Computed values

We ran WC on La3Y3Nb2O14 (space group C2) (remark: doubtful: it includes the strain energy of another functional's geometry) and found that its E_mix (ref. La3NbO7 and Y3NbO7, both Cmcm) is 4.918 meV atom⁻¹.